Computed values

Task: estimate the r2SCAN+rVV10 result for a free-standing Hf<sub>0.5</sub>Zr<sub>0.5</sub>O<sub>2</sub> slab (parent phase: monoclinic P21/c, orientation: (110), cation layers: 8) (Hf and Zr in alternate planes, at +1.5% biaxial strain, bare) (remark: not checked against measurements).
Answer: effective coordination number in cation layer 7, counted from the surface with the higher vacuum level 6.4 and effective coordination number in cation layer 8, counted from the surface with the higher vacuum level 5.3

Q: What does r2SCAN+rVV10 give for a substrate-free ZrO<sub>2</sub> film with a thickness of 8 cation layers, cut parallel to the (011) plane of the polar Pca21 crystal (polar axis c, with 2 H2O taken up on each face per 38 Å² cell) (remark: not checked against measurements; it may have no barrier to the lower form; only metastable)?
A: The effective co-ordination number of cation layer 7, counting inwards from the face with positive bound polarisation charge is 6.4 and the effective co-ordination number of cation layer 8, counting inwards from the face with positive bound polarisation charge is 6.3.